When MoGa<sub>2</sub>SbO<sub>8</sub> (Cmmm, #65) is calculated with HSE06 (remark: not the ground state), the max. atomic spin moment m<sub>s</sub> is 0.892 μ_B.

We ran r²SCAN+D3(BJ) on lithium tetraselenophosphate (Li<sub>3</sub>PSe<sub>4</sub>) (Pmn2<sub>1</sub>, #31) (under biaxial strain of -2.4% in the (010) plane) (remark: doubtful) and found that its harmonic mean of the directional hole effective masses is 1.378 m₀.